Calculated properties

## ThLaN2I in P2_1/m, monoclinic
PBEsol results
remark: doubtful
mean electron mass: 0.46 electron masses

## La2TaNbS8 in C2
PBEsol results
bulk modulus: 74 GPa